- Pt3Nb in Pm-3m, No. 221: AM05 mean density of states in a window of roughly ±0.2 eV centred on EF 1.389 states/eV per atom, mean Fermi speed 2.466 10⁵ m/s
- ordered HgSi0.25Ge0.75 in R3m, No. 160, in the unit cell of Sn4SiGe3: PBEsol mean density of states in a window of roughly ±0.2 eV centred on EF 0.349 states/eV per atom
- Sn4CuAuPd2 in P-3m1, No. 164: LAK (remark: doubtful) mean density of states in a window of roughly ±0.2 eV centred on EF 0.338 states/eV per atom
- AgHfF6 in Fm-3m, No. 225: r2SCAN mean density of states in a window of roughly ±0.2 eV centred on EF 0.716 states/eV per atom
- Ag2SrSi2 in I4/mmm, No. 139, -1% equibiaxial strain in (001): r2SCAN mean density of states in a window of roughly ±0.2 eV centred on EF 0.276 states/eV per atom, energy relative to the unstrained structure 1.680 meV atom⁻¹, average of the two in-plane principal stresses (tension taken as positive) -1.296 GPa
- ZnBiSbO in P4/nmm, No. 129: LAK mean density of states in a window of roughly ±0.2 eV centred on EF 0.159 states/eV per atom
- SmKSe2 in R-3m, No. 166, +2% uniaxial deformation along [11-20]: v2-sregTM mean density of states in a window of roughly ±0.2 eV centred on EF 1.055 states/eV per atom, mean Fermi speed 0.636 10⁵ m/s, spin polarization P close to the Fermi level 99.98 %, largest on-site spin moment 5.073 μ_B
- Rh2GeAs in Pmc21, No. 26: HSE12 mean density of states in a window of roughly ±0.2 eV centred on EF 0.112 states/eV per atom